We ran r²SCAN molecular dynamics on the recoil ejection of NH from the surface of amorphous Si₂N₂O with 1.7 NH₂, 3.4 OH and 3.4 NH per nm² (outward momentum normal to the surface imparted to the entire NH moiety, attached via 2 N–Si bonds with its N lying 1.94 Å beneath the topmost atom, 1.18 nm² simulation cell, 0 K) (remark: not checked against measurements; a learned potential made the glass) and found that its outward translational energy of desorbed NH (estimated, 10.66 eV recoil) is 0.83 eV.